First-principles data

interstitial O in amorphous In-Ga-Zn-O with an In:Ga:Zn atomic ratio of 2:1:1, at a site where it rests at charge 0 as a peroxide ion, with O bonded to Ga at 1.87 Å, In at 2.22 Å, and O bonded to Zn at 2.12 Å, In at 2.13 Å, In at 2.50 Å
functional: r²SCAN
remark: a learned potential made the glass; not checked against measurements, and a related check on crystals missed; the RPA puts such levels lower in energy; one site in one model; includes a lasting rearrangement of the glass
transition level ε(2-/0) measured down from the CBM: 0.84 eV

calcium- and hafnium-codoped wurtzite GaN, with 8.33% and 8.33% of cation sites occupied, respectively, zero stress, single Ga40Ca4Hf4N48 SQS, homogeneous polarization switching via the nonpolar h-BN-like phase
functional: r²SCAN
remark: the same calculation in r2SCAN+rVV10 missed its lab check; real films switch at far lower fields
E_c,int from the path's maximum slope, forward direction: 32.6 MV/cm
intrinsic coercive field from the maximum slope of the switching path, backward: 28.8 MV/cm

Al3V (I4/mmm, no. 139), (211) surface, outer planes as cut: Al/Al/Al/V at depths of 0.0/0.4/0.8/1.2 Å, axes: 3.8 × 3.8 × 8.3 Å
functional: rev-vdW-DF2
remark: not checked against measurements
specific surface energy (at mid-range chemical potentials): 1.79 J m-2
specific surface energy (Al-poor limit): 1.91 J m-2
specific surface energy (Al-rich limit): 1.68 J m-2

first intermediate in the aqueous cleavage of the Si-O bond of Si(OSiH3)2(OH)-OSiH3 (a cluster model of SiO2) by acetic acid, 3 further explicit waters, etchant at 1 mol/L, associative path; at this point: adduct
functional: B3LYP-D4/C-PCM
d(Si–O) for the bond to the leaving group: 1.749 angstrom

F-covered amorphous HfO2 (6.7 F atoms/nm²), ligand transfer F* + SiCl4 → Cl* + SiFCl3, which hands Cl to a top Hf atom (originally bonded to 5 F and 1 O), in-plane supercell area: 1.19 nm2
functional: transition-state theory on r2SCAN+rVV10
remark: this method missed its lab check on barriers; one patch of a glass that a learned potential made; the surface is metastable, as it has a lower form
log10 of the gas-surface reaction rate per open site in s⁻¹ at 1 Torr and 150 °C, gas phase as the initial state: -1.9
log10 of the gas-surface reaction rate per open site in s⁻¹ at 1 Torr and 250 °C, gas phase as the initial state: -1.5
log10 of the gas-surface reaction rate per open site in s⁻¹ at 1 Torr and 350 °C, gas phase as the initial state: -1.1
log10 of the rate coefficient in s⁻¹ for crossing the activation barrier from the adsorbed state, 150 °C: 2.1
log10 of the rate coefficient in s⁻¹ for crossing the activation barrier from the adsorbed state, 250 °C: 3.9
log10 of the rate coefficient in s⁻¹ for crossing the activation barrier from the adsorbed state, 350 °C: 5.2

first saddle point along the path for aqueous-phase Si–N cleavage by H2F3⁻ in a Si(NH2)2F–NHSiH3 cluster representing silicon nitride, 3 further explicit waters, etchant at 1 mol/L, associative path; at this point: Si-F forms
functional: ωB97M-V/SMD//B3LYP-D4
Si(central)–N(leaving) Wiberg index: 0.85
IAO partial charge of the central Si: 1.89 e
net atomic charge of the leaving N from IAO population analysis: -1.19 e
WBI(Si–F, forming): 0.04

one Li atom on suspended single-layer 1T-PtSe2 with a closest-spaced pair of V_Se, one per face
functional: RPBE on r2SCAN+rVV10 geometries
remark: the same calculation in r2SCAN+rVV10 missed its lab check; may not be converged
transition-state energy for penetration relative to the free atom: -1.58 eV
relative energy of the pass-through transition state (zero: adatom on pristine sheet): 0.13 eV

bare RuAl(110), O atom (bonded to H, and to Al and 2 Ru of the surface) of intact adsorbed OH, coverage 1.00 per nm²
functional: r2SCAN ΔSCF on r2SCAN+rVV10 geometries
remark: its lab check passed, but had no case like this
O 1s BE (vs. E_F, one-point calibration to experiment): 532.17 eV

clean CoSi2(111) with the surface stacking sequence Si/Co/Si, Mo atom (in F4Mo; bonded to 4 F, and to Co of the surface) of reacted MoF6 (split into F4Mo (on Co and Si) and 2 × F (on Si)), coverage 0.91 × 10¹⁴ cm⁻²
functional: RPBE ΔSCF on r2SCAN+rVV10 geometries
remark: not checked against measurements; other products may be lower; less sure for a transition metal in a compound
ΔBE(Mo 3d5/2) vs. Mo bonded to 6 F in gas-phase MoF6, after adding the work function Φ of the adsorbate-free surface: -8.02 eV

asymmetric 52.2° grain boundary (5 -11 3)/(-5 -9 7) (Σ31) in CsCl-type NiAl
functional: r²SCAN
remark: may depend on the cell's size
maximum interstitial hole radius, hole centre to nearest atom centre: 2.12 angstrom

monoclinic O2Zr (P21/c, no. 14), O monovacancy adjacent to a Ge-on-Zr substitution, minimum-energy configuration at every charge state
functional: HSE06
remark: its two charges lie on unlike sites or axes; not checked against measurements
transition level ε(0/2+) measured from the VBM: 3.13 eV
pressure coefficient of the (+2/0) transition level relative to the valence band maximum: 16 meV/GPa
pressure dependence of the (+2/0) level depth below E_C, d(E_C − E_T)/dP: -20 meV/GPa

isolated neutral Mn–Tc diatomic system, lowest electronic state found, relative to the separated-atom limit
functional: scalar-relativistic LDA
remark: not checked against measurements
interatomic potential at 1.2 Å: 27.56 eV
interatomic potential at 1.3 Å: 12.74 eV
interatomic potential at 1.4 Å: 4.169 eV
interatomic potential at 1.5 Å: -0.506 eV
interatomic potential at 1.6 Å: -2.838 eV
interatomic potential at 1.8 Å: -3.951 eV

the reaction CH3CHCHC(CH3)O* → CH3CCHC(CH3)O* + H* on Al/Ir-terminated IrAl(110)
functional: RPBE//rev-vdW-DF2
remark: not checked against measurements
ΔE_rxn (species adsorbed separately): -0.14 eV

gaseous PtH, name: platinum monohydride
functional: ωB97X-D3(BJ)
internuclear separation R(Pt–H): 1.528 angstrom

perovskite SrHfO3, (001) film at +1% biaxial strain, space group Pnma, pseudocubic axes a ≤ b
functional: PBEsol
remark: the same calculation in PBEsol on the r2SCAN+rVV10 structure missed its lab check
electronic dielectric constant along a: 4.46
high-frequency dielectric constant along b: 4.46
optical dielectric constant along the c axis: 4.41

isolated neutral He–Ga diatomic system, μ < 0 if Ga is δ−, lowest-energy electronic solution found
functional: scalar-relativistic r2SCAN
permanent dipole moment (PDM) at R = 0.3 Å: 0.06 D
permanent dipole moment (PDM) at R = 0.35 Å: -0.02 D
permanent dipole moment (PDM) at R = 0.4 Å: -0.13 D
permanent dipole moment (PDM) at R = 0.45 Å: -0.26 D
permanent dipole moment (PDM) at R = 0.5 Å: -0.41 D
permanent dipole moment (PDM) at R = 0.6 Å: -2.87 D

InGaZnO4 (amorphous, low density, 4.75 g/cm³), In atom (bonded to 6 O; 3.48 Å from the defect) at an O vacancy (charge +2; the missing O was bonded to 1 In, 1 Ga and 1 Zn; nearest metals Ga at 2.1 Å, In at 2.5 Å, Zn at 2.5 Å, In at 3.3 Å and Ga at 3.4 Å)
functional: HSE06 on r2SCAN geometries
remark: such values missed their lab check, which had only other elements; a learned potential made the glass
¹¹⁵In quadrupole coupling C_Q (eQV_zz/h): -149 MHz

isolated neutral Na–Ca diatomic system, lowest-lying state found, unrestricted orbitals
functional: scalar-relativistic CCSD(T)
remark: unlike r2SCAN's
twice the total spin projection (2S_z) at 0.45 Å: 3
twice the total spin projection (2S_z) at 0.7 Å: 1

bare NiSi(010), in the setting Pnma, whose b is the shortest axis, surface Ni atom (bonded to 5 Si, and to 2 Si of the adsorbate; 0.3 Å above the adsorbate-free surface's top heavy atom) beside intact adsorbed Si2H6, coverage 0.89 per nm²
functional: RPBE ΔSCF on r2SCAN+rVV10 geometries
remark: its lab check passed, but had no case like this; the thin slab distorts; the surface is metastable, as it has a lower form; at best metastable, as a reacted form is lower
nickel 2p3/2 core-electron binding energy shift (ΔCEBE) from the same level in the substrate: -0.24 eV

amorphous In-Ga-Zn oxide (In:Ga:Zn = 2:1:2), O atom (bonded to 2 In and 1 Ga; 2.76 Å from the defect) at an O vacancy holding two H (charge 0; as two H on metals; the missing O was bonded to 3 In and 1 Ga; nearest metals Ga at 1.9 Å, In at 2.3 Å, In at 2.6 Å, In at 2.6 Å and Ga at 3.3 Å)
functional: r²SCAN
remark: such values missed their lab check; a learned potential made the glass
C_Q (e²qQ/h) of ¹⁷O: 5.64 MHz
electric field gradient asymmetry parameter: 0.19

gas-phase dissociative electron attachment e⁻ + Hf(NEtMe)4 → Hf(NEtMe)3 + NEtMe⁻
functional: B2GP-PLYP-D3(BJ)//ωB97X-D3(BJ)
remark: not checked against measurements
0 K thermochemical limit for the reaction: 3.64 eV

cubic Y2O3 (Ia-3), vacancy of O, charge -1, spin 1/2, about C1 symmetry, nucleus: O with 4 Y at 2.21 to 2.29 Å, 4.54 Å from the atom with the most spin
functional: PBEsol on HSE06 geometries
Fermi contact hyperfine coupling a_iso of ¹⁷O: -6.33 MHz
¹⁷O anisotropic hfi parameter (A∥ − a)/2: -2.06 MHz
spin-up minus spin-down electron count in the atom's Voronoi cell: 0.041 electrons

surface dissociation step N2(ad) → 2 N(ad) on rhodium(111) with a pre-existing chlorine coverage of 7.0 atoms per nm², periodic surface cell of 1.01 square nanometres
functional: optB88-vdW//rev-vdW-DF2
remark: the same calculation in rev-vdW-DF2 missed its lab check on clean surfaces' barriers; the layer rearranges into a higher form than its reference, and a lower one may exist; it binds differently on the clean surface
transition-state energy relative to that on the clean surface, both referenced to the gas phase: 1.50 eV

bare TiN(100) versus amorphous SiO2 with 4.1 OH per nm², initial uptake of tricarbonyl(trimethylenemethane)ruthenium after the inhibitor hexafluoroacetylacetone (enol) (100 Pa; a layer with a one-molecule gap in each cell wherever it stays), at 10 Pa precursor
functional: transition-state theory on rev-vdW-DF2//r2SCAN+rVV10 (no better than guessing on published processes)
remark: this method missed its lab check on sticking probabilities; first steps on ideal surfaces, not a film's selectivity; one patch of a glass that a learned potential made; the limits are for a further step that takes 1 s or no time; the reference surface relaxed to a lower form; the slab has a lower form; this approach missed its lab check on selectivity; uptake on TiN(100) is rough
lower limit of log10 of the uptake rate on TiN(100) over that on SiO2 at 150 °C: -19.3
lower limit of log10 of the uptake rate on TiN(100) over that on SiO2 at 250 °C: -18.1
lower limit of log10 of the uptake rate on TiN(100) over that on SiO2 at 350 °C: -17.1
upper-bound log10 uptake-rate ratio TiN(100)/SiO2 at 150 °C: -12.2
upper-bound log10 uptake-rate ratio TiN(100)/SiO2 at 250 °C: -7.8
upper-bound log10 uptake-rate ratio TiN(100)/SiO2 at 350 °C: -4.6